Computed values

crystal & space group & case & functional & remark & result \\
\hline
monoclinic Ca-Mg-Au-In compound CaMgAuIn & C2/m, monoclinic & - & DFT-r2SCAN & - & shortest nearest-neighbor distance 2.717 Å \\
orthorhombic BiAg$_2$SbSe$_4$ & Imma, orthorhombic & (110) facet, d$_{slab}$ = 8.6 Å & HSE12s & - & conduction band minimum below the vacuum level 4.02 eV \\
monoclinic In$_2$BiSbTe$_6$ & Pm, monoclinic & two-dimensional crystal, thickness of 2 layers & r2SCAN+D3(BJ) & doubtful & conduction band minimum below the vacuum level 4.60 eV \\
orthorhombic La$_4$Ba$_4$Sb$_3$As & Amm2, orthorhombic & - & DFT-PBEsol & doubtful: it relaxed to a cell whose proportions differ from the given one's by over 8% & density of states N(E) averaged over approximately E$_F$ ± 0.4 eV 1.072 states/eV per atom; G$_H$ 15.48 GPa; isotropic Young's modulus in the Voigt–Reuss–Hill (VRH) scheme 40.51 GPa; largest normal-mode wavenumber at the simulation cell's Brillouin-zone center 128.6 cm^-1; enthalpy of mixing ΔH$_{mix}$ from the I4/mmm end members BaLaSb and BaLaAs 7.144 meV/atom; ν$_H$ 0.308 \\
Na4BrI3 & Pm-3m & neutral Br vacancy, 32-atom cell, from the pure elements & MACE-MPA-0 (machine-learned potential) & - & E$_f$ 2.94 eV \\
monoclinic ZnMg$_3$Hg$_2$SSe$_5$ & Cm, monoclinic & - & DFT (LDA) & doubtful: it includes the strain energy of another functional's geometry & enthalpy of mixing ΔH$_{mix}$ from the Cm end members Hg$_2$Zn$_4$SSe$_5$ and Hg$_2$Mg$_4$SSe$_5$ 3.486 meV/atom \\
trigonal NbMo$_2$CrC$_2$ (niobium molybdenum chromium carbide) & P3m1, trigonal & Zr at the Nb position, 1-in-4 replacement & TASK & doubtful: the average over energy may be far from the value at the Fermi level itself, and can even change the other way & density of states N(E) averaged over approximately E$_F$ ± 0.4 eV 0.528 states/eV per atom \\
Pd5Au4Bi & P4/mmm & - & DFT-PBEsol & - & enthalpy of formation -0.11 eV per atom \\
monoclinic Ba$_2$CaUO$_6$ (barium calcium uranium oxide) & P2$_1$/c, monoclinic & (010) facet, d$_{slab}$ = 12.2 Å & DFT (LDA) & - & E$_{vac}$ − E$_{VBM}$ 4.98 eV \\
tetragonal V-Ni-Cu compound V$_2$NiCu & P4/mmm, tetragonal & (110) facet, d$_{slab}$ = 3.5 Å & DFT (LDA) & - & density of states N(E) averaged over approximately E$_F$ ± 0.2 eV 1.736 states/eV per atom \\
monoclinic Ga$_2$Se$_2$Te & Cc, monoclinic & neutral Te-site vacancy, supercell size: 40 atoms & DFT-PBEsol & - & calculated largest gap near E$_F$ 0.901 eV; calculated energy gap between occupied and unoccupied states 0.901 eV \\
tetragonal Sr-Rh-Ga compound SrRh$_2$Ga$_2$ & I4/mmm, tetragonal & (100) facet, d$_{slab}$ = 8.6 Å & DFT-r2SCAN & - & vacuum work function 3.65 eV \\
orthorhombic Sc-In-Ga compound Sc$_6$InGa$_5$ & Immm, orthorhombic & neutral Sc on the Ga site (site 2 of 3), 24-atom supercell, referenced to the pure elements & N12 & doubtful: it includes the strain energy of another functional's geometry & E$_f$ 0.79 eV \\
hexagonal W-Al compound WAl$_5$ & P6$_3$22, hexagonal & - & DFT-HSE06 & - & density of states N(E) averaged over approximately E$_F$ ± 0.4 eV 0.137 states/eV per atom \\
trigonal Na$_2$SrO$_2$ (sodium strontium oxide) & P$\bar{3}$m1, trigonal & (11$\bar{2}$0) facet, d$_{slab}$ = 11.2 Å & WC & doubtful: it includes the strain energy of another functional's geometry & surface energy 0.85 J/m^2 \\
triclinic Ti$_2$PdS$_6$ (titanium palladium sulfide) & P$\bar{1}$, triclinic & two-dimensional crystal, thickness of 2 layers & r2SCAN+D3(BJ) & - & E$_{vac}$ − E$_{VBM}$ 5.83 eV \\